Computed values

formula & symmetry & case & theory & remark & result \\
\hline
HgAsP(11$\bar{2}$0) slab & R3m & 20.3 Å film & PBEsol & doubtful: the cells may differ in a second way, such as a distortion that only some of them made, so their differences needn't come from the stated change & WF 4.91 eV \\
OsLi$_{4}$H$_{6}$ & R$\bar{3}$c & point defect Rh$_{\mathrm{Os}}$, 1 in 4 & r²SCAN & - & substitution energy 0.81 eV \\
TiSi(100) slab & Cmmm & 9.0 Å film & HSE06 & - & WF 3.87 eV \\
AgAsO$_{3}$ & R$\bar{3}$ & point defect As$_{\mathrm{i}}^{0}$, 30-atom cell, from the pure elements & r2SCAN+D3(BJ)-ATM & doubtful: it includes the strain energy of another functional's geometry & formation energy 3.04 eV \\
FeVTa$_{2}$(110) slab & Fm$\bar{3}$m & 10.8 Å film & PBEsol & - & WF 4.69 eV \\
ordered Mg$_{0.5}$Zn$_{0.5}$Pd & P4/mmm & - & SG4 & - & average DOS within approximately ±0.4 eV of the Fermi level 0.229 states/eV per atom \\
VMo11 & Immm & (001) surface, 13.2 Å film & HSEsol & doubtful: it includes the strain energy of another functional's geometry & specific surface energy 3.41 J/m^2 \\
ZrHf$_{2}$S$_{4}$Se$_{2}$ & - & two-dimensional structure & N12-SX & - & computed largest energy gap near the Fermi level 1.905 eV; computed highest occupied to lowest unoccupied eigenvalue gap 1.905 eV \\